First-principles data

compound & space group & case & theory & remark & result \\
\hline
Cl-covered Pt(111) at a coverage of 11.2 Cl atoms/nm², starting from the clean surface & - & lateral cell area of 0.80 nm² & rev-vdW-DF2//r2SCAN+rVV10 & a rebuilt layer, which a real surface needn't reach; r2SCAN+rVV10 missed its lab check on level shifts; r2SCAN+rVV10's magnetism here may be an artefact & work function 7.01 eV; change in work function from the unmodified surface 1.08 eV \\
adlayer of SiH3 on the Si-terminated (10-12) surface of NbSi2 & - & simulation cell of 1.53 nm² in the surface plane & rev-vdW-DF2 & the surface itself rearranges; at best metastable in rev-vdW-DF2 & work function (8.5 per nm²) 4.77 eV \\
initially bare TiN(100), after adsorbing 2.8 Cl per nm² & - & 0.71 nm² cell & rev-vdW-DF2//r2SCAN+rVV10 & - & work function 5.38 eV; change in work function from the unmodified surface 2.19 eV \\
Ru & P63/mmc, hexagonal & freestanding 1.71 nm thick membrane with (0001) surface orientation, made, 8-atomic-layer slab, ordered F adsorption on the top side at a coverage of 7.9 × 10¹⁴ atoms/cm² & r2SCAN & this method missed its lab check on elements' work functions & work function (mean of the top and bottom faces) 5.70 eV \\
C adatoms on the Si-terminated (011) surface of MnP-type RhSi (axes b < a < c) & - & simulation cell of 1.58 nm² in the surface plane & rev-vdW-DF2 & the surface itself rearranges; lies above a mixture of thinner and denser layers in rev-vdW-DF2 & work function (5.1 per nm²) 5.14 eV; mean Bader charge per adsorbate (5.1 per nm²) -1.67 e; work function (7.6 per nm²) 4.88 eV; mean Bader charge per adsorbate (7.6 per nm²) -1.66 e \\
atomic Cl adsorbed on Si-terminated IrSi(011) (axes b < a < c) & - & simulation cell of 1.57 nm² in the surface plane & rev-vdW-DF2 & the surface itself rearranges & work function (11.4 per nm²) 5.97 eV; mean Bader charge per adsorbate (11.4 per nm²) -0.53 e \\
Al3 Sc1 & Pm-3m, cubic & freestanding 3.07 nm thick membrane with (111) surface orientation, made, 13-atomic-layer slab, ordered H adsorption on the top side at a coverage of 3.5 × 10¹⁴ atoms/cm² & r2SCAN & this method missed its lab check on elements' work functions & work function (mean of the top and bottom faces) 4.27 eV \\
NiAl & Pm-3m & free-standing 1.21 nm thick (110) film, 6 atomic layers, with 8.6 H atoms/nm² adsorbed in an ordered layer on the top face & RPBE on rescaled r2SCAN geometries & this method missed its lab check on elements' work functions & work function (mean of the top and bottom faces) 4.42 eV \\
Ir & Fm-3m, cubic & freestanding 1.16 nm thick membrane with (100) surface orientation, made, 6-atomic-layer slab, ordered Cl adsorption on the top side at a coverage of 6.7 × 10¹⁴ atoms/cm² & RPBE on rescaled r2SCAN geometries & this method missed its lab check on elements' work functions & work function (mean of the top and bottom faces) 5.36 eV \\
AlF adsorbate layer on the Al-terminated (110) surface of γ-TiAl & - & simulation cell of 1.37 nm² in the surface plane & rev-vdW-DF2 & at best metastable in rev-vdW-DF2; lies above a mixture of thinner and denser layers in rev-vdW-DF2 & work function (11.0 per nm²) 5.74 eV \\
O-covered W(110) at a coverage of 28.3 O atoms/nm², starting from the clean surface & - & lateral cell area of 0.85 nm² & r2SCAN+rVV10 & a rebuilt layer, which a real surface needn't reach; this method missed its lab check on level shifts & work function 6.94 eV; change in work function from the unmodified surface 2.01 eV \\
Co & P63/mmc, hexagonal & unsupported nanowire of diameter 0.58 nm with its axis along [0001], made, 10-atom repeat unit & RPBE on rescaled PBEsol geometries & this method missed its lab check on elements' work functions & work function 4.16 eV \\
pseudomorphic Os film on TiN(111), with the next N layer fully replaced by O & - & 1 ML & r2SCAN+rVV10 & an idealized termination & work function 4.97 eV; shortest distance from the first layer to substrate O 1.96 Å; Bader charge per atom of the first layer 0.27 e; magnitude of the top layer's Hirshfeld spin moment per atom 1.05 μB; top layer's d-band centre relative to the Fermi level -1.15 eV \\
coherent epitaxial Os film on V(110) & - & 3 ML coverage & r2SCAN+rVV10 & the slab's magnetism may be an artefact & work function 5.43 eV; shortest distance from the first layer to substrate V 2.56 Å; Bader charge per atom of the first layer -0.48 e; magnitude of the top layer's Hirshfeld spin moment per atom 0.00 μB; top layer's d-band centre relative to the Fermi level -2.02 eV \\
coherent epitaxial Ir film on W(110) & - & 1 ML & r2SCAN+rVV10 & - & work function 4.64 eV; shortest distance from the first layer to substrate W 2.62 Å; Bader charge per atom of the first layer -0.50 e; magnitude of the top layer's Hirshfeld spin moment per atom 0.00 μB; top layer's d-band centre relative to the Fermi level -2.15 eV \\
an adlayer of AlCl on Mo(111) & - & 1.2 nm² cell & rev-vdW-DF2 & - & work function (5.0 per nm²) 4.95 eV; mean Bader charge per adsorbate (5.0 per nm²) 0.25 e; work function (5.8 per nm²) 5.03 eV; mean Bader charge per adsorbate (5.8 per nm²) 0.30 e; work function (7.5 per nm²) 5.46 eV; mean Bader charge per adsorbate (7.5 per nm²) 0.36 e \\